DFT results

MgCd4ZnSe3S3 in Pm
functional: revTPSS
remark: doubtful: it includes the strain energy of another functional's geometry
ΔH$_{mix}$ relative to MgCd$_{4}$ZnSe$_{6}$ (Pm) and MgCd$_{4}$ZnS$_{6}$ (Pm): 6.451 meV per atom